Relaxed structures from a DFT study of these cases:
- C on O's site with added H near the interface of amorphous Al2O3 on amorphous InGa3Zn2O8
- C on O's site near the interface of amorphous Al2O3 on amorphous InGa3Zn2O8

They can include metastable forms and reference structures, such as a clean host or a free molecule. Learned potentials proposed many of the starting structures, and made any amorphous part.

A periodic cell (Al52CGa30HIn10O157Zn20, charge +2, net moment 1 μB), relaxed in r2SCAN:
271
Lattice="11 0 0 0 11 0 0 0 25.3497" pbc="T T T"
O 7.84 9.363 0.167
O 0.253 9.86 0.313
Ga 8.263 4.066 0.37
O 5.421 7.157 0.364
In 2.467 3.845 0.57
Zn 7.538 0.272 0.682
Zn 3.584 0.571 0.663
Ga 9.543 9.063 0.927
Ga 5.469 5.245 0.959
Ga 3.379 7.337 1.003
O 5.885 3.186 1.206
O 3.627 5.455 1.176
O 8.933 5.576 1.158
O 1.471 7.706 1.177
In 10.988 6.182 1.322
O 8.919 2.876 1.609
O 3.025 2.179 1.68
O 3.265 9.996 1.701
O 0.326 0.933 1.809
Zn 10.856 2.793 1.764
Zn 1.401 9.665 1.933
O 6.222 0.335 2.144
O 8.948 10.545 2.09
O 0.804 4.382 2.29
O 9.839 7.802 2.332
Ga 6.032 2.072 2.631
O 5.982 5.563 2.75
Zn 8.263 6.427 2.804
O 3.934 7.759 2.773
O 7.181 8.022 2.913
Ga 10.222 0.312 3.216
Zn 8.696 3.625 3.358
Ga 5.611 7.314 3.444
Ga 3.839 9.787 3.429
In 7.26 10.014 3.434
Ga 2.841 1.954 3.474
O 0.358 9.79 3.62
O 0.912 6.663 3.766
O 4.645 2.548 3.851
Zn 4.79 4.591 3.907
O 7.258 2.424 3.964
Ga 10.691 8.03 3.969
O 2.894 0.277 4.124
Ga 1.264 4.759 4.053
O 9.96 1.899 4.24
O 8.709 5.252 4.296
Zn 2.748 7.09 4.306
O 5.417 9.63 4.351
O 1.746 2.905 4.556
O 3.088 5.19 4.628
O 8.717 10.678 4.826
O 2.956 8.842 5.04
Zn 1.615 10.291 5.121
O 5.222 7.159 5.25
Ga 8.297 1.501 5.251
Ga 5.518 2.441 5.542
O 5.924 4.264 5.598
O 10.006 7.938 5.638
Zn 10.708 2.873 5.82
O 0.494 4.684 5.785
Ga 4.627 8.809 5.997
O 6.631 1.066 6.059
In 7.839 4.985 6.213
O 8.723 2.88 6.522
In 2.44 3.854 6.5
Zn 4.834 5.773 6.49
Zn 10.727 6.277 6.617
In 9.096 9.545 6.622
O 4.071 2.446 6.707
O 0.514 10.288 6.651
O 4.559 10.425 6.978
O 7.079 9.109 7.161
O 0.971 2.402 7.334
Ga 6.347 10.791 7.416
O 1.26 7.068 7.504
Zn 1.609 0.557 7.644
O 9.169 5.739 7.554
O 3.554 5.1 7.73
O 6.351 5.897 7.751
O 4.228 8.021 7.801
Ga 0.808 8.769 7.758
O 8.776 0.265 7.938
Ga 4.479 1.948 8.416
In 8.059 2.251 8.535
O 10.061 8.951 8.527
Zn 2.867 6.715 8.62
O 6.16 1.202 8.695
Ga 3.875 9.788 8.658
In 6.211 7.803 8.752
O 2.029 9.574 8.821
O 3.175 0.773 8.857
Ga 0.39 2.704 9.076
Ga 5.585 4.836 9.139
Zn 8.891 5.111 9.341
O 9.718 3.202 9.547
O 7.221 4.007 9.484
O 0.232 0.877 9.642
O 5.537 9.709 9.553
Ga 9.646 10.81 9.565
O 4.553 3.311 9.666
O 1.616 3.925 9.71
O 4.934 6.332 10.034
Ga 9.54 7.917 10.003
O 7.764 7.463 10.142
Zn 1.88 0.112 10.284
O 10.16 6.254 10.367
Zn 6.413 0.172 10.526
O 8.321 0.89 10.489
O 2.241 6.94 10.608
Ga 3.064 3.332 10.723
O 9.944 9.514 10.974
In 0.861 5.389 11.112
O 2.962 9.894 11.228
H 7.562 4.081 11.308
O 2.562 1.736 11.491
In 9.399 2.326 11.626
Ga 4.195 6.309 11.738
Ga 2.167 8.394 11.786
O 8.284 4.134 11.971
O 3.24 4.671 11.997
Zn 7.374 6.97 11.964
O 0.186 3.47 12.073
O 5.566 0.586 12.199
Zn 3.759 0.151 12.439
O 5.813 6.177 12.661
Ga 1.24 1.638 12.814
Ga 9.966 9.426 12.824
O 10.505 0.961 12.894
O 3.472 7.657 12.897
O 8.305 8.421 12.951
O 0.663 8.518 12.959
O 0.738 5.807 13.238
O 5.323 3.043 13.549
O 2.186 0.217 13.611
O 8.118 1.968 13.627
Ga 6.356 1.225 13.718
Al 0.371 4.181 13.747
Zn 3.555 3.993 13.802
Al 8.08 4.003 13.778
O 1.685 2.96 14.049
C 6.124 3.955 14.002
O 7.87 5.858 14.225
Al 0.785 7.246 14.218
Ga 7.23 8.896 14.349
O 9.75 4.035 14.37
Al 5.923 5.885 14.497
O 9.687 10.119 14.538
O 6.691 10.567 14.611
Ga 9.519 1.04 14.662
Al 3.771 7.688 14.687
O 4.068 5.818 14.798
O 5.706 7.802 14.853
O 10.381 7.585 15.232
O 3.589 9.484 15.237
Al 2.245 10.652 15.236
O 2.117 7.107 15.321
Al 8.868 6.697 15.402
O 5.498 1.45 15.516
O 10.738 2.101 15.824
O 0.858 4.505 15.811
Al 1.514 2.747 15.903
O 3.285 3.64 15.851
Al 2.651 5.445 15.948
O 7.981 8.165 15.954
Al 10.186 9.215 16.014
O 2.578 1.22 16.138
O 0.88 9.864 16.055
O 8.442 0.635 16.183
Al 10.003 3.87 16.166
Al 6.668 0.296 16.324
Al 4.153 2.188 16.294
O 8.073 3.273 16.294
O 6.362 5.86 16.396
O 9.187 5.494 16.648
Al 6.228 7.649 16.715
Al 4.216 9.471 16.907
Al 7.553 4.772 17.001
O 4.324 7.711 17.049
O 5.888 9.912 17.201
Al 8.441 1.905 17.449
O 2.811 5.557 17.709
O 2.978 10.315 17.747
Al 1.25 9.666 17.823
O 6.806 1.398 17.876
O 1.504 2.785 17.887
O 10.288 9.172 17.936
O 4.206 1.977 18.044
O 9.882 3.346 18.014
Al 2.616 1.083 18.265
O 1.57 7.973 18.269
Al 3.237 7.228 18.441
O 6.744 7.87 18.389
O 0.888 0.323 18.473
Al 1.652 4.502 18.528
O 0.253 5.557 18.544
O 9.426 0.973 18.588
Al 10.927 1.942 18.592
O 7.699 4.862 18.746
Al 9.581 4.979 18.93
Al 10.953 7.321 18.942
Al 5.582 1.543 19.087
O 9.201 6.834 19.175
Al 9.476 10.325 19.187
Al 7.467 6.602 19.309
Al 6.164 9.406 19.261
O 4.407 8.743 19.476
O 7.884 9.971 19.795
O 5.344 10.988 19.847
O 2.805 0.848 20.028
O 3.546 6.506 20.025
O 0.368 1.956 20.288
O 6.227 2.696 20.345
O 1.959 4.192 20.269
O 6.067 6.112 20.276
Al 1.071 0.183 20.428
O 1.98 9.575 20.497
Al 3.699 10.277 20.485
O 9.846 4.67 20.653
O 0.335 7.342 20.666
O 10.415 10.354 20.669
Al 6.04 4.461 20.866
Al 4.903 7.489 20.876
Al 2.966 5.359 21.146
O 6.337 8.578 21.083
Al 1.274 2.925 21.363
O 4.371 4.356 21.572
Al 0.098 5.778 21.591
Al 1.733 8.127 21.592
Al 7.64 9.628 21.559
Al 6.886 1.823 21.799
O 3.561 8.276 21.931
O 8.528 2.376 22.131
O 7.285 4.742 22.148
O 0.997 0.37 22.225
Al 9.046 4.24 22.2
O 1.811 6.179 22.16
O 6.872 0.098 22.333
O 3.943 10.916 22.329
O 2.608 2.414 22.456
O 0.292 3.909 22.459
Al 10.607 10.209 22.514
O 9.041 9.107 22.572
O 9.758 6.008 22.758
O 5.139 6.556 22.847
O 5.709 2.437 22.946
Al 4.119 3.188 22.853
Al 2.49 0.686 23.002
O 0.758 8.822 23.018
Al 6.611 5.807 23.418
Al 5.371 10.814 23.373
Al 9.269 7.534 23.489
Al 4.226 7.923 23.509
Al 8.949 1.858 23.786
O 7.594 7.166 23.942
O 5.485 9.146 23.942
O 10.082 0.524 23.964
O 9.331 3.673 24.115
Al 0.125 3.944 24.191
O 4.106 3.443 24.566
O 2.889 7.995 24.617
O 2.139 0.423 24.673
O 5.126 0.778 24.837
O 7.545 1.817 24.833
Al 5.754 2.492 24.848
O 6.652 4.698 24.842
Al 1.05 8.384 24.778
O 10.268 7.713 24.945
O 0.97 5.174 25.045
Al 6.618 8.246 24.988
O 0.597 2.55 25.143
Al 0.475 0.686 25.3

A periodic cell (Al52CGa30HIn10O157Zn20, charge +3, net moment 2 μB), relaxed in r2SCAN:
271
Lattice="11 0 0 0 11 0 0 0 25.3497" pbc="T T T"
O 7.84 9.355 0.187
O 0.259 9.859 0.325
Ga 8.273 4.049 0.371
O 5.441 7.152 0.399
In 2.482 3.844 0.554
Zn 7.522 0.264 0.674
Zn 3.593 0.578 0.659
Ga 9.549 9.064 0.933
Ga 5.483 5.241 0.962
Ga 3.387 7.325 1.01
O 5.888 3.186 1.213
O 3.639 5.444 1.196
O 8.93 5.563 1.174
O 1.479 7.701 1.19
In 10.982 6.183 1.305
O 8.93 2.873 1.629
O 3.029 2.187 1.686
O 3.263 10.021 1.722
O 0.333 0.948 1.81
Zn 10.87 2.81 1.754
Zn 1.408 9.654 1.938
O 8.948 10.542 2.108
O 6.225 0.338 2.153
O 0.791 4.404 2.311
O 9.844 7.797 2.34
Ga 6.031 2.074 2.635
O 5.985 5.559 2.764
Zn 8.27 6.426 2.813
O 3.933 7.768 2.779
O 7.191 8.017 2.962
Ga 10.231 0.325 3.202
Zn 8.681 3.637 3.357
Ga 5.607 7.31 3.437
Ga 3.838 9.813 3.444
In 7.259 10.015 3.438
Ga 2.834 1.964 3.475
O 0.352 9.798 3.623
O 0.917 6.68 3.815
O 4.643 2.554 3.858
Zn 4.778 4.59 3.898
O 7.251 2.425 3.979
Ga 10.687 8.04 3.976
O 2.885 0.298 4.147
Ga 1.263 4.778 4.067
O 9.962 1.88 4.263
O 8.707 5.248 4.316
Zn 2.756 7.107 4.316
O 5.414 9.671 4.369
O 1.748 2.919 4.566
O 3.094 5.199 4.657
O 8.683 10.678 4.859
O 2.948 8.865 5.045
Zn 1.601 10.307 5.124
O 5.204 7.186 5.245
Ga 8.295 1.504 5.258
Ga 5.518 2.451 5.544
O 5.921 4.274 5.607
O 9.987 7.948 5.641
Zn 10.714 2.876 5.818
O 0.499 4.684 5.805
Ga 4.616 8.834 5.997
O 6.636 1.102 6.106
In 7.825 4.99 6.224
O 8.73 2.88 6.53
In 2.44 3.856 6.512
Zn 4.815 5.796 6.465
Zn 10.712 6.281 6.609
In 9.087 9.554 6.633
O 0.479 10.292 6.64
O 4.076 2.463 6.717
O 4.548 10.442 6.985
O 7.072 9.126 7.173
O 0.962 2.406 7.35
Ga 6.33 10.798 7.43
O 1.26 7.074 7.471
O 9.16 5.738 7.556
Zn 1.559 0.546 7.68
O 3.574 5.105 7.746
O 6.329 5.936 7.732
Ga 0.794 8.767 7.738
O 4.204 8.041 7.807
O 8.774 0.265 7.969
Ga 4.468 1.947 8.423
In 8.041 2.246 8.527
O 10.056 8.94 8.515
Zn 2.846 6.725 8.621
O 6.147 1.205 8.714
Ga 3.854 9.806 8.663
In 6.184 7.819 8.751
O 2.001 9.613 8.785
O 3.161 0.783 8.864
Ga 0.361 2.716 9.086
Ga 5.524 4.846 9.081
Zn 8.836 5.111 9.342
O 7.173 4.005 9.389
O 5.524 9.726 9.549
O 0.223 0.882 9.63
O 9.684 3.205 9.557
Ga 9.631 10.832 9.599
O 4.525 3.316 9.664
O 1.585 3.941 9.704
O 4.918 6.333 10.035
Ga 9.527 7.919 9.984
O 7.744 7.497 10.122
Zn 1.872 0.126 10.297
O 10.095 6.246 10.382
Zn 6.391 0.187 10.537
O 8.304 0.909 10.511
O 2.139 6.968 10.545
Ga 3.035 3.345 10.715
O 9.938 9.514 10.965
In 0.823 5.404 11.114
O 2.958 9.886 11.203
O 2.521 1.75 11.478
H 7.389 4.089 11.45
In 9.34 2.384 11.651
Ga 4.255 6.279 11.762
Ga 2.174 8.374 11.76
Zn 7.397 6.964 11.937
O 8.169 4.158 12.027
O 3.219 4.694 11.975
O 0.135 3.509 12.067
O 5.533 0.591 12.198
Zn 3.732 0.141 12.441
O 5.862 6.164 12.667
Ga 1.209 1.642 12.811
Ga 9.98 9.391 12.818
O 10.465 1.005 12.879
O 3.495 7.636 12.856
O 8.341 8.377 12.943
O 0.682 8.509 12.947
O 0.729 5.815 13.23
O 5.3 3.051 13.477
O 2.148 0.207 13.587
O 8.071 2.02 13.647
Ga 6.313 1.232 13.723
Zn 3.541 3.977 13.765
Al 0.358 4.196 13.759
Al 8.042 4.018 13.857
O 1.682 2.968 14.018
C 6.066 3.837 14.221
Al 0.804 7.245 14.22
O 7.882 5.849 14.267
Ga 7.268 8.894 14.332
O 9.735 4.04 14.374
Al 5.992 5.904 14.502
O 9.702 10.119 14.508
Ga 9.512 1.046 14.649
O 6.748 10.571 14.562
Al 3.808 7.679 14.655
O 4.138 5.796 14.766
O 5.741 7.813 14.834
O 10.405 7.581 15.237
O 3.586 9.475 15.193
Al 2.239 10.648 15.218
O 2.166 7.076 15.282
Al 8.894 6.696 15.437
O 5.47 1.375 15.493
O 10.745 2.095 15.8
O 3.286 3.635 15.818
O 0.858 4.499 15.786
Al 1.517 2.742 15.885
Al 2.701 5.431 15.932
O 8.029 8.195 15.949
Al 10.17 9.218 16.008
O 0.877 9.857 16.04
O 2.583 1.22 16.106
O 8.46 0.619 16.171
Al 10.013 3.86 16.174
Al 6.684 0.269 16.295
Al 4.166 2.188 16.269
O 8.107 3.268 16.307
O 6.4 5.904 16.401
O 9.201 5.486 16.671
Al 6.249 7.706 16.723
Al 4.218 9.469 16.865
Al 7.552 4.766 17.005
O 4.332 7.712 17.03
O 5.909 9.857 17.128
Al 8.449 1.885 17.444
O 2.83 5.548 17.692
O 2.989 10.315 17.715
O 6.808 1.369 17.847
Al 1.255 9.663 17.805
O 1.518 2.778 17.87
O 10.296 9.171 17.933
O 4.218 1.977 18.02
O 9.909 3.341 18.017
Al 2.628 1.082 18.25
O 1.583 7.973 18.256
Al 3.249 7.225 18.426
O 6.765 7.88 18.403
O 0.902 0.317 18.464
Al 1.667 4.496 18.517
O 0.274 5.557 18.539
O 9.436 0.964 18.585
Al 10.94 1.934 18.592
O 7.702 4.853 18.751
Al 9.597 4.978 18.917
Al 10.967 7.321 18.935
Al 5.593 1.539 19.069
O 9.215 6.828 19.165
Al 9.487 10.316 19.191
Al 7.482 6.596 19.307
Al 6.181 9.393 19.295
O 4.421 8.74 19.477
O 7.897 9.968 19.811
O 5.359 10.983 19.829
O 2.822 0.842 20.013
O 3.557 6.5 20.011
O 0.384 1.945 20.285
O 6.241 2.687 20.334
O 1.973 4.18 20.257
O 6.083 6.118 20.283
Al 1.087 0.176 20.423
O 1.999 9.571 20.5
Al 3.712 10.278 20.475
O 9.859 4.673 20.645
O 0.343 7.347 20.661
O 10.432 10.345 20.668
Al 6.058 4.458 20.856
Al 4.907 7.487 20.869
Al 2.977 5.351 21.131
O 6.338 8.584 21.101
Al 1.284 2.921 21.357
O 4.387 4.354 21.562
Al 0.105 5.781 21.577
Al 1.744 8.121 21.588
Al 7.653 9.624 21.573
Al 6.897 1.819 21.794
O 3.568 8.254 21.935
O 8.54 2.37 22.132
O 7.303 4.733 22.143
O 1.817 6.165 22.148
O 1.011 0.364 22.224
Al 9.066 4.231 22.191
O 6.884 0.096 22.343
O 3.956 10.91 22.327
O 2.62 2.412 22.454
O 0.289 3.892 22.454
Al 10.623 10.202 22.511
O 9.055 9.104 22.584
Al 4.133 3.188 22.843
O 9.775 6.002 22.761
O 5.722 2.435 22.944
O 5.151 6.541 22.877
Al 2.503 0.683 22.999
O 0.771 8.813 23.024
Al 6.63 5.794 23.418
Al 5.381 10.806 23.376
Al 9.283 7.526 23.492
Al 4.234 7.913 23.511
Al 8.958 1.854 23.786
O 10.097 0.526 23.973
O 7.609 7.156 23.952
O 5.49 9.137 23.953
O 9.344 3.667 24.126
Al 0.136 3.942 24.185
O 4.118 3.441 24.561
O 2.902 7.989 24.631
O 2.15 0.42 24.673
O 5.146 0.775 24.844
O 7.559 1.825 24.847
Al 5.766 2.497 24.844
O 6.664 4.686 24.846
Al 1.063 8.382 24.782
O 0.98 5.171 25.047
O 10.277 7.709 24.956
Al 6.626 8.234 24.99
O 0.62 2.556 25.149
Al 0.486 0.688 25.299

A periodic cell (Al52CGa30HIn10O157Zn20, charge -3), relaxed in r2SCAN:
271
Lattice="11 0 0 0 11 0 0 0 25.3497" pbc="T T T"
Ga 8.373 3.961 0.227
O 7.902 9.396 0.223
O 0.326 9.933 0.306
In 2.536 3.945 0.436
Zn 7.619 0.37 0.728
Zn 3.623 0.653 0.703
O 5.603 7.23 0.722
Ga 9.615 9.111 0.948
Ga 5.553 5.281 0.984
O 8.934 5.531 1.116
Ga 3.47 7.406 1.099
O 5.797 3.223 1.195
O 3.694 5.514 1.182
In 10.98 6.213 1.233
O 1.531 7.746 1.219
O 3.001 2.302 1.643
O 8.988 2.863 1.587
Zn 10.941 2.931 1.714
O 0.372 1.04 1.761
O 3.353 10.093 1.794
Zn 1.492 9.692 1.952
O 6.265 0.351 2.132
O 9.004 10.576 2.138
O 0.806 4.547 2.334
O 9.875 7.806 2.334
Ga 5.987 2.09 2.598
O 5.99 5.541 2.829
Zn 8.295 6.409 2.78
O 3.951 7.862 2.914
Ga 10.319 0.399 3.154
O 7.232 8.018 3.151
Zn 8.681 3.57 3.333
Ga 2.808 2.047 3.438
Ga 5.622 7.277 3.492
In 7.288 10.048 3.474
O 0.391 9.846 3.612
Ga 3.9 9.878 3.571
O 4.625 2.574 3.835
Zn 4.721 4.595 3.909
O 7.204 2.378 3.969
O 1.05 6.841 3.956
Ga 10.703 8.089 3.989
O 2.843 0.374 4.112
Ga 1.332 4.923 4.099
O 9.906 1.875 4.212
O 8.701 5.205 4.268
O 1.741 3.026 4.512
O 5.473 9.974 4.551
Zn 2.833 7.269 4.659
O 3.139 5.299 4.777
O 8.594 10.666 5.008
Zn 1.637 10.373 5.163
Ga 8.231 1.488 5.295
O 5.2 7.321 5.323
O 3.133 9.057 5.29
Ga 5.526 2.491 5.543
O 5.878 4.318 5.593
O 9.88 7.907 5.593
Zn 10.659 2.976 5.692
O 0.527 4.745 5.812
In 7.811 5.027 6.195
Ga 4.954 9.042 6.201
O 6.664 1.337 6.405
O 8.768 2.913 6.454
Zn 4.781 5.84 6.454
O 3.992 2.373 6.612
In 2.36 3.78 6.625
Zn 10.725 6.33 6.623
O 0.44 10.281 6.6
In 8.883 9.396 6.696
O 0.739 2.37 7.234
O 6.752 9.029 7.204
O 1.393 7.121 7.322
O 9.193 5.678 7.532
O 4.555 10.496 7.6
Zn 1.374 0.571 7.716
O 6.284 5.936 7.71
Ga 0.863 8.795 7.678
O 3.641 5.013 7.839
Ga 4.349 1.357 8.089
O 4.238 7.962 8.185
In 7.743 2.233 8.278
Ga 6.471 10.536 8.331
O 8.4 10.972 8.259
O 10.126 8.793 8.403
Zn 2.793 6.626 8.682
O 2.034 9.749 8.733
O 5.979 1.23 8.976
O 2.755 1.338 8.978
Ga 0.076 2.628 8.977
Ga 5.369 4.735 8.968
In 6.189 7.566 9.083
O 7.034 3.952 9.227
Ga 3.867 9.483 9.19
Zn 8.721 5.072 9.31
O 0.019 0.773 9.546
O 9.386 3.02 9.483
O 1.377 3.816 9.474
O 4.486 3.187 9.764
O 8.028 7.223 9.918
Ga 9.785 7.771 9.885
O 5.789 9.63 9.907
Ga 9.443 10.799 9.855
H 5.144 2.613 10.195
O 4.979 6.073 10.198
O 10.235 6.063 10.302
Zn 1.7 10.959 10.269
Ga 2.736 2.926 10.412
O 1.946 6.998 10.433
O 8.177 0.687 10.881
O 10.053 9.371 10.976
In 0.934 5.226 11.114
O 3.118 9.67 11.104
O 2.176 1.475 11.453
Zn 6.491 10.865 11.488
In 8.976 2.51 11.618
O 2.704 4.239 11.773
Zn 8.121 6.454 11.776
Ga 2.378 8.082 11.839
O 10.944 3.273 11.942
O 5.127 1.162 12.061
O 8.486 4.619 12.112
Ga 5.05 5.943 12.06
O 6.342 7.276 12.152
Zn 3.516 0.21 12.406
Ga 0.912 1.546 12.796
O 3.641 7.22 12.893
Ga 10.078 9.142 12.854
O 10.135 1.064 13.013
O 8.711 7.921 13.032
O 0.799 8.271 13.013
Ga 5.807 2.507 13.159
C 5.502 4.434 13.286
O 0.482 5.58 13.252
O 7.671 2.419 13.366
Zn 3.528 4.012 13.477
Ga 6.926 8.321 13.532
O 6.664 10.165 13.48
O 1.854 10.994 13.453
Al 0.001 3.963 13.59
Al 7.992 4.183 13.73
O 1.27 2.821 14.085
Al 0.621 6.978 14.265
O 9.861 9.974 14.516
O 9.586 3.825 14.607
O 7.661 5.621 14.742
Al 3.724 7.458 14.691
Ga 9.652 0.838 14.782
O 5.481 1.572 14.915
O 5.836 7.565 14.903
Al 6.486 0.07 15.016
Al 5.833 5.498 15.011
O 3.376 9.253 15.02
Al 2.022 10.458 15.096
O 2.044 6.816 15.218
O 4.142 5.843 15.309
O 10.33 7.239 15.428
O 3.225 3.489 15.537
O 8.064 0.528 15.764
Al 1.555 2.556 15.865
Al 2.58 5.211 15.942
Al 8.678 6.571 15.896
O 2.374 0.959 15.979
O 8.265 8.34 16.039
Al 10.03 8.942 16.007
O 10.665 1.859 16.076
Al 4.793 2.78 16.073
O 0.772 9.648 16.075
O 0.882 4.299 16.206
O 5.819 9.907 16.189
O 5.929 4.134 16.302
Al 9.935 3.592 16.426
Al 6.51 8.193 16.616
Al 4.184 9.461 16.598
O 9.127 5.176 16.939
O 8.193 2.916 16.99
O 6.988 6.423 17.109
O 4.372 7.833 17.157
Al 7.383 4.509 17.276
Al 8.051 1.244 17.419
O 4.452 2.006 17.599
O 3.059 10.249 17.606
O 2.731 5.407 17.683
O 1.704 2.536 17.809
Al 1.317 9.638 17.77
Al 2.842 1.064 17.877
O 10.319 9.101 18.092
Al 1.274 4.379 18.229
Al 3.122 7.072 18.167
O 1.597 7.985 18.245
O 6.631 0.623 18.266
O 10.438 3.47 18.257
O 6.907 8.632 18.343
O 9.451 0.779 18.427
Al 0.047 1.793 18.474
O 1.022 0.196 18.582
O 0.221 5.766 18.596
Al 7.375 6.947 18.848
Al 9.556 5.086 18.929
Al 10.902 7.461 18.939
O 7.61 4.805 19.04
O 9.113 6.926 19.07
Al 5.28 1.609 19.161
Al 6.497 10.104 19.329
Al 9.565 10.231 19.322
O 3.57 0.97 19.624
O 4.884 9.391 19.736
O 3.607 6.866 19.833
O 1.968 4.275 20.035
O 6.109 6.518 20.038
O 6.078 2.974 20.093
O 0.574 1.896 20.227
O 8.063 10.029 20.205
Al 1.082 0.166 20.467
Al 6.3 4.771 20.459
O 5.889 0.534 20.592
O 2.234 9.783 20.586
O 9.869 4.761 20.669
O 0.315 7.552 20.666
Al 5.039 7.859 20.698
Al 3.905 10.527 20.671
Al 3.034 5.51 20.779
O 10.537 10.343 20.767
Al 1.391 3.063 21.201
O 4.479 4.644 21.352
Al 6.676 1.903 21.453
Al 0.143 5.873 21.507
Al 1.861 8.179 21.541
O 6.379 8.548 21.71
O 1.904 6.263 21.91
O 3.697 8.245 21.937
Al 7.717 9.577 21.894
O 8.357 2.376 21.973
O 7.293 4.926 22.012
Al 8.983 4.257 22.145
O 2.782 2.487 22.224
O 1.125 0.419 22.268
O 0.486 3.983 22.377
O 4.042 10.989 22.465
Al 4.225 3.447 22.637
Al 10.74 10.199 22.596
O 9.216 9.079 22.72
O 5.722 2.514 22.823
O 9.896 6.086 22.76
O 7.219 0.101 22.86
Al 2.593 0.867 23.04
O 0.942 8.857 23.048
Al 6.667 5.803 23.437
O 5.09 6.415 23.423
Al 8.533 1.364 23.455
Al 4.309 7.939 23.533
Al 5.489 10.838 23.532
Al 9.343 7.505 23.567
O 10.048 0.497 23.87
O 9.332 3.826 23.939
Al 0.104 3.99 24.063
O 7.673 7.137 24.062
O 5.47 9.189 24.182
O 4.108 3.544 24.399
O 2.183 0.583 24.696
O 2.991 8.06 24.693
O 7.591 1.938 24.849
Al 5.765 2.649 24.758
O 6.695 4.611 24.816
Al 1.169 8.429 24.806
O 5.156 0.924 24.875
O 0.985 5.197 24.98
O 10.376 7.745 24.992
O 0.564 2.626 25.083
Al 6.673 8.233 25.09
Al 0.478 0.787 25.254
